At the r2SCAN+rVV10 level, the reaction SnCl4 → SnCl3* + Cl* (opening one of the surface's Si-Si bonds) on H-passivated Si(100)-2×1 with each dimer atom bonded to one H (1.18 nm² periodic slab model) (remark: other bonds change too) shows an interatomic distance across the newly formed Sn–Si bond in the relaxed product of 2.57 Å and an interatomic distance across the newly formed Cl–Si bond in the relaxed product of 2.08 Å.